DFT results

formula	symmetry	theory	spin moment of Ce [μB]	measured
tetragonal CeC2	I4/mmm	MS2	0.75	ordered moment 1.74 μB (tetragonal, for Ce, 4.2 K)
CeRu2Si2	I4/mmm	rev-vdW-DF2	0.00	-